Computed values

1. clean Al(111) surface, Ti atom (bonded to 4 Cl, and to 4 Al of the surface) of intact adsorbed TiCl4, coverage 0.91 × 10¹⁴ cm⁻²: r2SCAN+rVV10 shortest bond length Ti-Cl 2.30 Å, longest bond length Ti-Cl 2.49 Å, shortest bond length Ti-Al (to the surface) 2.72 Å, longest bond length Ti-Al (to the surface) 3.08 Å, height above the adsorbate-free surface's top heavy atom 2.3 Å